DFT results

Q: What does r²SCAN+rVV10 give for the etch step (*Si)SiH(OH)2 + HCl(g) → *SiH + SiHCl(OH)2(g) (HCl breaking the last Si-Si back bond) on Si(111) with a single hydrogen atom chemisorbed on each first-layer silicon atom (in-plane cell area of 1.15 nm²)?
A: The difference in outward supercell dipole between the transition state and the starting surface (TS minus surface) is -0.38 e Å, the q_Hirshfeld(reacting Cl, TS) is -0.20 e, the q_Hirshfeld(reacting H, TS) is -0.02 e and the Δμ per cell along the outward normal (final minus initial surface, any gaseous product removed) is -0.11 e Å.

Task: estimate the r²SCAN+rVV10 result for the etch step (*O)2SiCl2 + HCl(g) → (*O)SiCl3 + *OH (HCl breaking the Si-O back bond; once the site has reacted with 1 HCl) on amorphous SiO₂ surface with a coverage of 4.1 OH/nm² (site: Si, initial bonds: O 1.60 Å, O 1.61 Å, Cl 2.03 Å, Cl 2.04 Å, bond broken: 1.61 Å, cell area: 1.45 nm²) (remark: one patch of a glass that a learned potential made; one site of one small amorphous model; the surface is metastable, as it has a lower form).
Answer: change in outward dipole moment per cell from the initial surface to the adsorbed products 0.05 e Å